Computed values

Q: What does r2SCAN+D3(BJ) give for rhombohedral Al2PAs (R3m)?
A: The electron band mass is 0.32 m0.